First-principles data

LAK on r2SCAN geometries gives an O atom (bonded to 1 In and 2 Zn at 1.83 to 2.03 Å) in amorphous InGaZnO4 of low density (4.75 g/cm³) (defect-free, quenched sample 2) (remark: such values missed their lab check; a learned potential made the glass) a NQCC C_Q for ¹⁷O of 4.85 MHz.